At the HSE06 level, Ge on Ga's site next to Li on Ga's site in wurtzite GaN (space group P63mc) (charge +1, spin 1, about C1 symmetry, nucleus: Ga with 4 N at 1.93 to 1.95 Å, 1.95 Å from the atom with the most spin) (remark: the isotropic part lacks core polarization) shows a ⁶⁹Ga A-tensor eigenvalue of least magnitude of -49.0 MHz, an intermediate-magnitude principal value of the ⁶⁹Ga hyperfine tensor of -50.3 MHz and a ⁶⁹Ga principal hyperfine coupling constant (largest in magnitude) of -51.6 MHz.